First-principles data

formula; space group; system; theory; remark; relative enthalpy ΔH vs. the P3121 polymorph [meV atom⁻¹]
SiO2; P6_222, #180; at 9 GPa; DFT-PBEsol; doubtful; 102.0
Se; C2/m, #12; at 1.5 GPa; MACE-MPA-0 (machine-learned potential); doubtful: it includes the strain energy of another functional's geometry; 59.71